DFT results

With ωB97M-V//ωB97X-D3(BJ), we obtain for the gas-phase dissociation TaCl4(OMe) → TaCl3(OMe) + Cl (remark: not checked against measurements) a bond cleavage energy at 0 K of 3.82 eV.
With r2SCAN-D4//ωB97X-D3(BJ), we obtain for the gas-phase dissociative electron attachment e⁻ + SnMe2(OH)2 → SnMe2(OH)⁻ + OH (remark: not checked against measurements) a thermochemical reaction threshold ΔE(0 K) of 2.11 eV.
With r2SCAN+rVV10, we obtain for AlHMe2 adsorbed on β-Si3N4(0001) with 6.0 NH2 and 6.0 NH per nm² (molecularly adsorbed at 0.67 per nm²) a Bader charge on the adsorbate (net, positive for electron loss) of 0.01 e and an adsorption-induced vacuum level shift of 0.93 eV.
With r2SCAN+rVV10, we obtain for a shorted capacitor of wurtzite Al0.67Sc0.33N (0001) between Ti-ended TiN(111) electrodes (8 cation planes thick, ordered alloy with zigzag chains of the rarer cation, rock-salt TiN strained to fit the film, abrupt single-domain model, with 2/3 N added for each outermost cation at its top interface, polarized away from the top interface) (remark: not checked against measurements; the electrode is strained by up to 5.6%; an electrode reconstructed) an out-of-plane polarisation at the film centre normalised to the bulk value of 101 %.
Calculations on water attack on cluster-modeled TiO2 (Ti(OH)2F-OTi(OH)3) with Ti-O bond rupture in aqueous solution (hydrolysis in pure water, 3 additional explicit water molecules) with r2SCAN-D4/SMD//B3LYP-D4 (remark: this method missed its lab check; the change with temperature is unreliable; the metal has fewer neighbors than in many solids, so may react far more easily than its film; the metal may hold too few waters; ωB97M-V's barriers on metals are below measured ones; forms with a further bridge, which can be much lower, were left out) yield a lg(k/s⁻¹) per bond from Eyring theory in pure H2O at 80 °C of 6.5 and a lg(k/s⁻¹) per bond from Eyring theory in pure H2O at 160 °C of 6.0.
With transition-state theory on optB88-vdW//r2SCAN+rVV10, we obtain for the reaction O-H* + MoOF4 → O-MoOF3* + HF at a full inhibitor layer of (dimethylamino)trimethylsilane (bound by SiMe3(NMe2) + H* → SiC3H9* + C2H7N; 2.7 per nm²) on amorphous Al2O3 with 7.2 OH per nm² (1.11 nm² cell, gas at 10 Pa) (remark: not checked against measurements; one patch of a glass that a learned potential made; the slab has a lower form; with estimated vibrations) a lg(r_net / s⁻¹) per site, competing pathways excluded, T = 250 °C of -1.8, a lg(r_net / s⁻¹) per site, competing pathways excluded, T = 400 °C of -1.4 and a lg(r_net / s⁻¹) per site, competing pathways excluded, T = 550 °C of -1.1.
Calculations on an In atom (bonded to 5 O; 3.35 Å from the defect) at an O vacancy (charge 0; the missing O was bonded to 2 Ga and 1 Zn; nearest metals Zn at 1.6 Å, Ga at 1.8 Å, Ga at 1.8 Å, Zn at 3.2 Å and In at 3.4 Å) in amorphous InGaZnO4 generated with a cooling rate of 270 K/ps with r2SCAN (remark: not checked against measurements; a learned potential made the glass; with the core hole its sign may differ) yield an initial-state contribution to the In 1s binding energy shift from the average over In atoms in the defect-free film of 0.41 eV and a defect-induced initial-state shift in the In 1s binding energy of the same atom of 0.22 eV.
With r2SCAN+rVV10//rev-vdW-DF2, we obtain for Al(CH3)Cl2(a) → Al(CH3)Cl(a) + Cl(a) on the Mo(111) facet (remark: this method puts whole depositions too far uphill) an energy change of the surface reaction, each species adsorbed on its own of -0.17 eV.
Calculations on a substitutional Zn impurity at the Ti site in rutile titanium dioxide (P4_2/mnm) (net charge -2 e) with r2SCAN (remark: such values missed their lab check, which had only other elements) yield an initial-state chemical shift of the Ti 2p binding energy with respect to the defect-free host, averaged over 2 atoms located 2.9 Å from the center of the defect of -0.19 eV and an initial-state chemical shift of the Ti 2p binding energy with respect to the defect-free host, averaged over 3 atoms located 3.5 Å from the center of the defect of -0.16 eV.
With transition-state theory on HSE06-D3(BJ)//r2SCAN+rVV10, we obtain for the reaction O-H* + SiH3(NiPr2) → O-SiH2(NiPr2)* + H2 (SiH3(NiPr2) = (diisopropylamino)silane) on a-SiO2 (4.1 OH/nm²) (in-plane cell area 1.45 nm², pressure of the gas 10 Pa) (remark: r2SCAN+rVV10 missed its lab check on sticking probabilities; one patch of a glass that a learned potential made; the adsorbed and transition states count from slightly different forms of the surface; the slab has a lower form; with estimated vibrations) a log10 of the forward rate constant from the adsorbed state (s⁻¹) at 250 °C of -3.9.
With PBEsol ΔSCF on r2SCAN+rVV10 geometries, we obtain for a surface Rh atom (bonded to 9 Rh, and to Cl of the adsorbate; 0.1 Å above the adsorbate-free surface's top heavy atom; one of 4 alike) beside intact adsorbed Si2Cl6 on pristine Rh(111) (at a coverage of 1.01/nm²) (remark: its lab check passed, but had no case like this; at best metastable, as a reacted form is lower) a Rh 3d5/2 binding energy (referenced to the Fermi level, calibrated to one measured line) of 306.90 eV and a Rh 3d5/2 binding energy shift relative to the substrate peak of -0.32 eV.
Calculations on a (111) superlattice composed of the perovskites SrTiO3 and BaZrO3 (3 and 1 cation planes in turn, stress-free, space group R3, pseudocubic axes a ≤ b ≤ c) with r2SCAN+rVV10 (remark: this method missed its lab check; functionals disagree on how polar it is; the cell is polar, so this may be a frozen ferroelectric's response; omits the quantum motion that keeps real SrTiO3 non-polar) yield an ω_soft (E ∥ a) of 32 cm^-1, a soft-mode frequency ω_s in the b direction of 33 cm^-1, a c-axis soft-mode frequency of 33 cm^-1, a Δε_soft/ε_ion along a of 0.25, a b-axis soft-mode contribution normalized to the b-axis ionic dielectric constant of 0.13 and a Δε_soft/ε_ion along c of 0.15.
Calculations on the sixth transition state in the aqueous cleavage of the Si-N bond of Si(NH2)2(OH)-NHSiH3 (a cluster model of silicon nitride) by two HF (3 further explicit waters, etchant at 1 mol/L, its parts already together, associative path; at this point: Si-N breaks) with ωB97M-V/SMD//B3LYP-D4 yield a Wiberg bond index of the Si–N bond to the leaving group of 0.16, an IAO-derived charge of the silicon center of 1.87 e and an IAO charge on the leaving N of -0.99 e.
With r2SCAN + spin-orbit coupling, we obtain for Laves phase Cu3Mg2Si (remark: not checked against measurements) a ρ₀λ product along a (constant mean free path approximation) of 20.7 ×10⁻¹⁶ Ω m², a resistivity–mean free path product for transport along c, constant-λ approximation of 9.32 ×10⁻¹⁶ Ω m² and a direction-averaged ρ₀λ product (constant mean free path approximation) of 14.7 ×10⁻¹⁶ Ω m².
Calculations on interstitial H next to interstitial O in zinc-blende SiGe (F-43m) (an ordered alloy, charge 0, spin 1/2, about Cs symmetry, nucleus: Si with 4 Ge at 2.38 to 2.40 Å, 2.38 Å from the atom with the most spin) with PBEsol on HSE06 geometries (remark: this charge is never the stable one) yield a net unpaired spin inside the atomic Voronoi polyhedron of 0.046 electrons.
Calculations on an O atom (in HO2; bonded to H and O, and to Hf of the surface) of reacted H2O2 (split into HO2 (on Hf) and H (on O)) on bare, unpassivated (-111) surface of the monoclinic polymorph of HfO2 (at a coverage of 0.76/nm²) with HSE06 ΔSCF on r2SCAN+rVV10 geometries (remark: not checked against measurements; other products may be lower; less sure, as electrons probably drifted into a level that the hole pulls down) yield an O 1s core-level shift with respect to O bound to H and another O in gaseous H2O2 of -2.04 eV.
With PBEsol, we obtain for the Si self-interstitial in ruthenium monosilicide (Pm-3m) (remark: the same calculation in r2SCAN missed its lab check on diffusion in compounds; a lower path may exist) an activation barrier for hopping of 0.28 eV and an activation energy for diffusion (formation + migration), stoichiometric crystal at 300 °C of 6.67 eV.
With HSE06 + Boltzmann transport with a constant mean free path, we obtain for V5SiB2 T2 phase (after r2SCAN structural relaxation) (remark: the same calculation in r2SCAN missed its lab check) an ordinary low-field Hall coefficient R_H for B ∥ a at 295 K (negative for electrons) of 4.71 ×10⁻¹⁰ m³/C, a low-field ordinary Hall coefficient R_H at 295 K for B ∥ c of 4.38 ×10⁻¹⁰ m³/C and an orientationally averaged weak-field ordinary Hall coefficient at 295 K of 4.60 ×10⁻¹⁰ m³/C.
Calculations on gaseous AlMe2(SMe) (name: (methanethiolato)dimethylaluminium) with ωB97M-V//ωB97X-D3(BJ) yield an E(cation//cation) − E(cation//neutral) of -0.43 eV.
With r2SCAN, we obtain for Dy-doped wurtzite AlN with Dy on 25% of cation sites (stress-free, Al36Dy12N48 SQS supercell, one configuration, monodomain) (remark: not checked against measurements) an elastic modulus C11 of 286 GPa, an elastic modulus C12 of 130 GPa, an elastic modulus C13 of 117 GPa, an elastic modulus C33 of 268 GPa and an elastic modulus C44 of 86 GPa.
With RPBE//rev-vdW-DF2, we obtain for the decomposition of adsorbed cyclo[C(CH3)(SiH)CHCHCHCH] to adsorbed cyclo[C(CH3)(Si)CHCHCHCH] and adsorbed H on Si-terminated PtSi(011) (cell axes b < a < c) (remark: not checked against measurements) an energy change of the surface reaction, each species adsorbed on its own of -0.49 eV.
Calculations on the band of the wag of SiH2 bonded to two Si (2 modes per cell) at the reacting site before the step H* + H* → H2(g) (with one atom from each of two neighbouring top atoms that aren't dimerised (SiH-H and SiH-H); each site atom also has an outer H) on H-covered Si(001)-2×1 (2.4 nm² cell) with PBEsol (remark: not checked against measurements) yield an IR intensity per cell with the field normal to the surface of 0.0 km/mol.
With r2SCAN+rVV10, we obtain for HfCl4 adsorbed on bare Cu(110) surface (1.08 nm² periodic slab model) a minimum Hf(molecule)–Cu(surface) distance of 2.73 angstrom, a minimum Cl(molecule)–Cu(surface) distance of 2.32 angstrom, a maximum relative elongation of the molecule's Hf–Cl bonds on adsorption of 7 % and a net QTAIM (Bader) charge of the adsorbed species of -0.41 e.
Calculations on Lu/Nb co-substituted HfO2 (monoclinic, P21/c) with cation fractions of 6.25% and 6.25%, respectively (stress-free, Hf28Lu2Nb2O64 SQS supercell, one configuration) with HSE06 on r2SCAN+rVV10 geometries (remark: not checked against measurements) yield a calculated VBM–CBM gap (counting any defect levels) of 4.56 eV.
With ωB97X-D3(BJ), we obtain for gaseous GaHMeCl⁻ (doublet, anion of: chlorohydrido(methyl)gallium) a ZPE of 1.149 eV, an ω_min (harmonic) of 107 cm^-1 and a largest harmonic wavenumber of 3121 cm^-1.
Calculations on defect complex of Si_Ga and H near the interface of amorphous HfO2 on amorphous InGaZnO4 (at a depth of 2.8 Å in amorphous InGaZnO4 from interface 1) with HSE06 (remark: one site in one model; includes a wider rearrangement of the stack; not checked against measurements) yield a binding energy versus interstitial H 5.8 Å into amorphous InGaZnO4, positive if bound, p-type limit with E_F at the a-InGaZnO4 VBM of -0.13 eV, a binding energy of H relative to interstitial H at 5.8 Å into the amorphous InGaZnO4, positive for bound, E_F at the a-InGaZnO4 midgap of -0.13 eV and a binding energy (positive if bound) relative to interstitial H 5.8 Å into the amorphous InGaZnO4, Fermi level at the CBM of amorphous InGaZnO4 of -0.13 eV.
With r2SCAN ΔSCF, we obtain for a Zn atom (neighbours O at 1.89, 1.99, 2.02 and 2.06 Å; nearest metal Zn at 2.90 Å) in a-In–Ga–Zn–O with cation ratio In:Ga:Zn = 3:1:2 (defect-free quenched configuration #1) (remark: not checked against measurements; a learned potential made the glass) a Zn 2p core-level shift (CLS) from the mean Zn binding energy in the pristine film of 0.19 eV.
Calculations on an O atom (bonded to 3 Ga; 3.10 Å from the defect) at interstitial H (charge +1; as a hydroxyl; nearest metals Ga at 2.4 Å, Ga at 2.5 Å, Ga at 2.6 Å, Ga at 2.7 Å and Ga at 3.2 Å) in glassy Ga2O3 with r2SCAN (remark: not checked against measurements; a learned potential made the glass; without the cell's charged background, about 0.2 eV higher per unit of positive charge; with the core hole its sign may differ) yield an initial-state contribution to the O 1s binding energy shift from the average over O atoms in the defect-free film of -0.37 eV and a defect-induced initial-state shift in the O 1s binding energy of the same atom of 0.10 eV.
With optB88-vdW//rev-vdW-DF2, we obtain for Sc(MeCp)2 adsorbed on Al/Sc-terminated Al3Sc(111) (remark: the same calculation in rev-vdW-DF2 missed its lab check) a formation energy referenced to solid Sc and gas-phase CH4 and H2 of 8.80 eV.
Calculations on an O atom (bonded to 2 In and 1 Zn; 3.93 Å from the defect) at interstitial H (charge -1; as H on metal; nearest metals Zn at 1.5 Å, Zn at 1.9 Å, Zn at 2.3 Å, In at 2.7 Å and Zn at 3.3 Å) in a-In–Ga–Zn–O with cation ratio In:Ga:Zn = 2:1:2 with LAK on r2SCAN geometries (remark: such values missed their lab check; a learned potential made the glass; usually not the lowest form at this charge; includes a lasting rearrangement of the glass; the sign means little, as η is near 1) yield a C_Q(¹⁷O) of 4.19 MHz.
Calculations on Te on O's site in monoclinic ZrO2 (P21/c) (on the O site with 3 Zr neighbours at a mean 2.09 Å, net spin 0 μB at charge 0 and 1 μB at charge -1) with HSE06 (remark: such values missed their lab check) yield a lattice relaxation energy in charge state 0, starting from the relaxed structure of charge state -1 of 0.85 eV, a mean number of phonons emitted (Huang–Rhys factor) on relaxing in charge state 0 from the charge -1 geometry of 19, a 1D effective phonon energy ħΩ, charge 0, 0/-1 CCD of 37 meV and a 1D effective phonon energy ħΩ, charge -1, 0/-1 CCD of 33 meV.
With rev-vdW-DF2, we obtain for C6H6 adsorbed on Ru(10-11) (remark: this method missed its lab check) a chemisorption or physisorption energy (negative if bound) of -2.67 eV and a formation energy w.r.t. CH4(g) + H2(g) of 3.69 eV.